First-principles data

| Formula | Symmetry | System | Theory | Remark | Result |
|---|---|---|---|---|---|
| rutile TiO2 | P42/mnm | Ru on Ti's site, net spin 3 μB at charge +1 and 2 μB at charge 0, in a metastable form at charge +1 | HSE06 + one-dimensional multiphonon theory | depends on the cell's size; from an extrapolated curve; other routes probably dominate; depends on where the coupling is taken; such values missed their lab check badly, and real capture can be far faster | electron capture cross section by direct multiphonon emission at 300 K for the defect in charge state +1 1.7e-19 cm²; electron capture cross section by direct multiphonon emission at 150 K for the defect in charge state +1 9e-20 cm²; electron capture cross section by direct multiphonon emission at 450 K for the defect in charge state +1 4e-19 cm²; direct multiphonon rate coefficient for electron capture at T = 300 K into the defect with initial charge q = +1 2.2e-12 cm³/s; activation energy of the electron capture cross-section near 300 K, charge state +1 0.04 eV |
| ceria (CeO2) | Fm-3m, no. 225 | Sc_Ce, net spin 1 μB at charge 0 and 0 μB at charge -1 | HSE06 + one-dimensional multiphonon theory | from an extrapolated curve; such values missed their lab check badly, and real capture can be far faster | electron capture cross section by direct multiphonon emission at 300 K for the defect in charge state 0 5.4e-20 cm²; electron capture cross section by direct multiphonon emission at 150 K for the defect in charge state 0 4.9e-21 cm²; electron capture cross section by direct multiphonon emission at 450 K for the defect in charge state 0 2.8e-19 cm²; direct multiphonon rate coefficient for electron capture at T = 300 K into the defect with initial charge q = 0 3.1e-13 cm³/s; activation energy of the electron capture cross-section near 300 K, charge state 0 0.11 eV |